First-principles data

the gas-phase dissociative ionization e⁻ + GaMeEt → GaEt⁺ + CH3 + 2 e⁻ was studied in B2GP-PLYP-D3(BJ)//ωB97X-D3(BJ) (remark: not checked against measurements), where its thermochemical threshold energy at 0 K equals 8.77 eV.